Simulation summary

We ran r2SCAN on the Σ41 (540)[001] symmetric tilt grain boundary in fcc Ir (remark: not checked against measurements; the work of separation may be too high; may not be converged) and found that its W_sep is 4.87 J m-2.
We ran B2GP-PLYP-D3(BJ)//ωB97X-D3(BJ) on the gas-phase dissociative ionization e⁻ + SnH(NMe2) → Sn(NMe2)⁺ + H + 2 e⁻ (remark: not checked against measurements) and found that its thermodynamic threshold (T = 0 K) is 8.87 eV.
When the gas-phase reaction Cu(hfac)2(PH3) → Cu(hfac)2 + PH3 (hfac: hexafluoroacetylacetonato) is calculated with ωB97M(2)//PBE0-D3(BJ) (remark: this method missed its lab check), the bond dissociation enthalpy at 298 K is 25.8 kJ mol⁻¹.
When the gas-phase ion-pair dissociation e⁻ + GaHBr2 → GaBr2⁺ + H⁻ + e⁻ is calculated with ωB97M-V//ωB97X-D3(BJ) (remark: not checked against measurements), the thermodynamic threshold (T = 0 K) is 10.23 eV.
We ran LDA on wurtzite Al0.67Sc0.33N with Ga on 33.3% of the cation sites (stress-free, one quasi-random Sc16Al16Ga16N48 cell, uniform polarization reversal through the layered hexagonal structure) (remark: not checked against measurements) and found that its ferroelectric switching barrier is 116.5 meV per formula unit and its ΔE between final and initial polarization states, E_final − E_initial, with dopants kept on their original sites is 0.6 meV per formula unit.
When Al substituting for Si next to an interstitial F atom in quartz (silica) [P3_221] (charge -1, spin 1/2, about C1 symmetry, nucleus: F with 1 Si at 1.75 Å and 1 O at 1.99 Å, part of the defect, 1.99 Å from the atom with the most spin) is calculated with HSE06, the N↑ − N↓ in the atom's Voronoi cell is 0.243 electrons, the site-projected net spin of s character (PAW sphere) is 0.004 electrons and the integrated p spin density inside the atomic PAW sphere is 0.235 electrons.
We ran rev-vdW-DF2 on H2 adsorbed on Ru(0001) precovered with 1.3 dmpd per nm² (1.59 nm² cell, dmpd: 2,4-dimethylpentadienyl) (remark: this method missed its lab check on clean surfaces; it may split as it lands; the clean surface's cell may differ in width) and found that its adsorption energy relative to that on the clean surface (positive = destabilized) is -0.01 eV.
We ran rev-vdW-DF2 on the elementary step HF(ads) + O(ads) → OH(ads) + F(ads) on Rh(211) (remark: not checked against measurements) and found that its surface reaction energy ΔE, each adsorbate in its own cell is -0.75 eV.
When the reaction Al(CH3CH(CH3)O)(N(CH3)2)* → Al(CH3CH(CH3)O)* + N(CH3)2* on Al-terminated Al3Ti(110) is calculated with harmonic transition-state theory on r2SCAN+rVV10//rev-vdW-DF2 (remark: the same calculation in rev-vdW-DF2 missed its lab check on barriers), the log10 k_fwd (s⁻¹) at 200 °C is 1.6, the log10 k_fwd (s⁻¹) at 300 °C is 3.8, the log10 k_fwd (s⁻¹) at 400 °C is 5.3 and the log10 of the reverse rate constant in s⁻¹ at 300 °C, per site at unit coverages is 8.1.
We ran r2SCAN+rVV10 on a Cl atom (bonded to Ga) of intact adsorbed GaCl3 on amorphous InGaZnO4 with 6.9 OH per nm² (coverage 0.86 per nm²) (remark: one small patch, and a learned potential made the glass; the surface is metastable, as it has a lower form; at best metastable, as a reacted form is lower) and found that its bonded Cl–Ga distance is 2.13 Å and its vertical distance above the highest heavy atom of the adsorbate-free surface is 3.1 Å.
When cleavage of the As(OH)2–O bond in gas-phase AsO(OH)2 is calculated with CCSD(T)//ωB97X-D3(BJ) (remark: not checked against measurements), the bond dissociation energy (BDE) at 0 K is 3.64 eV.
We ran PBEsol on Zr-substituted Ruddlesden-Popper Sr2TiO4 (1 Zr on Ti sites per 4 f.u.) (stress-free, space group P4/m, the ideal Ruddlesden-Popper cell's axes a ≤ b) (remark: the same calculation in r2SCAN+rVV10 missed its lab check) and found that its soft TO mode frequency for E ∥ a is 61 cm-1, its soft TO mode frequency for E ∥ b is 61 cm-1, its soft TO mode frequency for E ∥ c is 213 cm-1, its Δε_soft/ε_ion along a is 0.27, its soft-mode share of the b-axis lattice permittivity is 0.27 and its soft-mode share of the c-axis lattice permittivity is 0.27.
We ran r2SCAN on r2SCAN+rVV10 geometries on a C atom (bonded to H and 2 C; one of 5 alike) of intact adsorbed benzaldehyde on OH-terminated amorphous HfO2 (6.7 OH nm⁻²) (coverage 0.84 per nm²) (remark: one small patch, and a learned potential made the glass) and found that its ground-state partial charge on C from Bader analysis is -0.13 e and its max–min spread in initial-state C 1s chemical shifts among like atoms is 0.23 eV.
When one Xe atom in organosilicate glass (SiCOH) with one methyl group to three Si (modelled as Si30C10O55H30) (at one cell's lowest site, centred 2.55 Å from the nearest atom of the undisturbed glass, closest contact Xe to H 3.04 Å, at rest) is calculated with r2SCAN+rVV10 (remark: the glass is a bond-switching model), the ω_harm of the guest (highest mode, fixed host) is 60 cm-1, the 2nd highest guest harmonic frequency in the frozen-host approximation is 40 cm-1 and the ω_harm of the guest (3rd highest mode, fixed host) is 30 cm-1.
We ran HSE06 at r2SCAN's lattice on N on O's site next to Ta on Hf's site in HfZrO4 [Pc] (polar orthorhombic phase, Hf and Zr in alternate (001) planes, charge 0, at a 4-fold site of O, C1 symmetry) and found that its N–Ta bond length at the defect is 1.966 Å.
When the reaction Mo(acac)* + O* → Mo(CH3C(O)CHC(CH2)O)* + OH* on Mo(111) (acac: acetylacetonate) is calculated with harmonic transition-state theory on RPBE//rev-vdW-DF2, the lg(kf/s⁻¹) at 200 °C, site-normalised, unit coverages is 6.1, the lg(kf/s⁻¹) at 300 °C, site-normalised, unit coverages is 7.1, the lg(kf/s⁻¹) at 400 °C, site-normalised, unit coverages is 7.9 and the log10 of the reverse rate constant in s⁻¹ at 300 °C, per site at unit coverages is 7.3.
When an O atom (bonded to 4 In; 2.97 Å from the defect) at interstitial H (charge -1; as a hydroxyl; nearest metals Zn at 2.5 Å, In at 2.6 Å, In at 2.7 Å, In at 3.4 Å and In at 3.6 Å) in amorphous In-Ga-Zn oxide (In:Ga:Zn = 10:1:1) is calculated with r2SCAN (remark: not checked against measurements; a learned potential made the glass; it may ionize in a larger cell; metals trap two of the electrons, and in HSE06 such forms are almost never as stable as charge +1; includes a lasting rearrangement of the glass; without the cell's charged background, about 0.2 eV higher per unit of positive charge; with the core hole its sign may differ), the initial-state contribution to the O 1s binding energy shift from the average over O atoms in the defect-free film is -0.05 eV and the ΔEB(O 1s, initial state) with respect to the same site in the defect-free cell is 0.13 eV.
When the gas-phase reaction MoOF4 + Si(NH2)(OSiH3)3 → Mo(OSi(OSiH3)3)(NH2)F4 (second reactant: a molecular model of an amino group on oxide; surface modeled: silicon oxynitride) is calculated with transition-state theory with Eckart tunneling on PBE0-D3(BJ)//ωB97X-D3(BJ) (remark: not checked against measurements), the log10 of the high-pressure-limit rate constant (cm³ molecule⁻¹ s⁻¹) at 100 °C is -28.9, the log10 of the high-pressure-limit rate constant (cm³ molecule⁻¹ s⁻¹) at 200 °C is -26.3, the log10 of the high-pressure-limit rate constant (cm³ molecule⁻¹ s⁻¹) at 300 °C is -24.6 and the log10 of the high-pressure-limit rate constant (cm³ molecule⁻¹ s⁻¹) at 400 °C is -23.3.
We ran r2SCAN+rVV10 on FE-phase HfO2 (Pca21) with [Al] = 6.25% of cation sites, compensating [V_O] = 1.56% of O sites and the dopants filling consecutive cation c-planes one by one (stress-free, Hf30Al2O63 cell) and found that its theoretical density is 10.126 g cm⁻³ and its effective polar phonon frequency ω_eff is 305 cm-1.
When C2H5 adsorbed on Si-terminated C54-TiSi2(111) is calculated with rev-vdW-DF2, the closest C(ads)–Si(surf) contact is 1.92 Å, the maximum C–H bond distance in the adsorbate is 1.13 Å and the d(C–C) in the adsorbate is 1.53 Å.
We ran r2SCAN on an O atom (bonded to 4 Zn; 3.06 Å from the defect) at an O vacancy holding one H (charge +1; as H on metal; the missing O was bonded to 4 Zn; nearest metals Zn at 1.7 Å, Zn at 2.0 Å, Zn at 2.4 Å, Zn at 2.6 Å and Zn at 3.4 Å) in amorphous In-Zn oxide (In:Zn = 1:3) (remark: not checked against measurements; a learned potential made the glass; includes a lasting rearrangement of the glass; without the cell's charged background, about 0.2 eV higher per unit of positive charge; with the core hole its sign may differ) and found that its initial-state contribution to the O 1s binding energy shift from the average over O atoms in the defect-free film is 0.30 eV and its ΔEB(O 1s, initial state) with respect to the same site in the defect-free cell is 0.41 eV.
We ran r2SCAN on polar orthorhombic (Pca21) Hf0.5Zr0.5O2 with Y on 6.25% of the cation sites, compensating vacancies on 1.56% of the O sites and uncompensated vacancies on 3.12% of the O sites (stress-free, one quasi-random Hf15Zr15Y2O61 cell, uniform polarization reversal through the tetragonal structure) (remark: not checked against measurements) and found that its ferroelectric switching barrier is 42.5 meV per formula unit, its ΔE between final and initial polarization states, E_final − E_initial, with dopants kept on their original sites is 20.7 meV per formula unit and its switched charge density along c divided by two (Ps) is 46.2 μC/cm².
We ran optB86b-vdW on r2SCAN geometries on Ru hopping between interstitial positions in TiB2 (titanium diboride) [P6/mmm] (remark: not checked against measurements) and found that its migration barrier within the (001) plane is 0.30 eV and its 3D migration barrier is 1.86 eV.
We ran RPBE//r2SCAN+rVV10 on a neutral Sn atom on Si's site in H-covered Si(001)-2×1, strained by +1.5% in its plane (2.44 nm² cell) (remark: r2SCAN+rVV10 missed its lab check) and found that its segregation energy from the ninth atomic layer to the sixth atomic layer (negative if favourable) is 0.00 eV.